DFT results

Crystal & Space group & System & Method & Longest distance from Ra to its first shell of neighbours [Å] & Strain normal to the (010) plane [%] \\
\hline
RaN₂ & C2/c & +0.75% isotropic strain within the (010) plane & r2SCAN & 3.121 & -0.680 \\